formula, case, functional, remark, result
uncovered (0001) face of ruthenium, "Ga atom (in C2H6Ga; bonded to 2 C, and to 3 Ru of the surface) of the adsorbed product of the step GaMe3 → GaMe2* + Me*, coverage 0.99 per nm²", r²SCAN+rVV10, the product may have lower forms, shortest bond length Ga-C 1.98 Å; longest bond length Ga-C 1.99 Å; shortest bond length Ga-Ru (to the surface) 2.57 Å; longest bond length Ga-Ru (to the surface) 2.95 Å; height above the adsorbate-free surface's top heavy atom 2.2 Å
bare a-InGaZnO4 surface, "Ga atom (bonded to 2 C, and to O of the surface) of intact adsorbed GaEt3, coverage 0.86 per nm²", r²SCAN+rVV10, "one small patch, and a learned potential made the glass; partly dissociated, with a bond stretched by over 18%; at best metastable, as a reacted form is lower", shortest bond length Ga-C 1.95 Å; longest bond length Ga-C 1.96 Å; bond length Ga-O (to the surface) 1.94 Å; height above the adsorbate-free surface's top heavy atom 0.3 Å
uncovered (110) face of molybdenum, "Ga atom (bonded to 3 C, and to 3 Mo of the surface) of intact adsorbed GaEt3, coverage 0.89 per nm²", r²SCAN+rVV10, "at best metastable, as a reacted form is lower", shortest bond length Ga-C 2.01 Å; longest bond length Ga-C 2.04 Å; shortest bond length Ga-Mo (to the surface) 2.69 Å; longest bond length Ga-Mo (to the surface) 2.74 Å; height above the adsorbate-free surface's top heavy atom 2.2 Å
clean Si(100)-p(2×2) surface with asymmetric dimers, "Ga atom (bonded to 3 C, and to Si of the surface) of intact adsorbed GaEt3, coverage 0.85 per nm²", r²SCAN+rVV10, "at best metastable, as a reacted form is lower", shortest bond length Ga-C 2.00 Å; longest bond length Ga-C 2.04 Å; bond length Ga-Si (to the surface) 2.51 Å; height above the adsorbate-free surface's top heavy atom 2.2 Å
a-SiO2 with OH coverage of 4.1 nm⁻², "Ga atom (in a molecule with no bond to the surface; bonded to 3 C) of intact adsorbed GaMe3, coverage 0.69 per nm²", r²SCAN+rVV10, "one small patch, and a learned potential made the glass; the surface is metastable, as it has a lower form", shortest bond length Ga-C 1.96 Å; longest bond length Ga-C 1.98 Å; height above the adsorbate-free surface's top heavy atom 1.0 Å